scalar-relativistic r2SCAN predicts that an isolated pair of neutral Os and Hg atoms (lowest electronic state found) has a ΔE from the lowest to the next-lowest electronic configuration found at R = 0.45 Å of 0.95 eV, a ΔE from the lowest to the next-lowest electronic configuration found at R = 0.6 Å of 0.35 eV, a ΔE from the lowest to the next-lowest electronic configuration found at R = 0.7 Å of 0.12 eV, a ΔE from the lowest to the next-lowest electronic configuration found at R = 0.8 Å of 0.18 eV, a ΔE from the lowest to the next-lowest electronic configuration found at R = 0.9 Å of 0.58 eV and a ΔE from the lowest to the next-lowest electronic configuration found at R = 1 Å of 0.12 eV.